Computed values

Interstitial fluorine in ferroelectric orthorhombic ZrO2 was studied in hybrid DFT (HSE06) (remark: the guest may have taken a host atom's site), where its minimum F–Zr interatomic distance in charge state +1 equals 2.14 angstrom.